First-principles data

Calculations on Ta(NMe2)5 adsorbed on dried amorphous SiO2, with strained, exposed Si and 1.4 free OH per nm² (coverage 0.69 per nm², reacted: split into TaC8H24N4 (on O) and C2H6N (on Si), 1 Ta-N bond opened) with r2SCAN+rVV10 (remark: this method missed its lab check; one small patch, and a learned potential made the glass; the surface is metastable, as it has a lower form; other products may be lower) yield a reactive adsorption energy from the gas (negative if exothermic) of -3.98 eV. With DFT (r2SCAN), we obtain for an O atom (bonded to 1 In and 3 Zn; 3.33 Å from the defect) at an O vacancy (charge 0; the missing O was bonded to 1 In and 3 Zn; nearest metals Zn at 1.6 Å, In at 1.7 Å, Zn at 1.8 Å, Zn at 2.8 Å and Zn at 3.3 Å) in a-InGaZnO4 (remark: such values missed their lab check; a learned potential made the glass; includes a lasting rearrangement of the glass; the sign means little, as η is near 1) a ¹⁷O quadrupole coupling constant (C_Q) of -2.37 MHz and an electric field gradient asymmetry parameter of 0.98.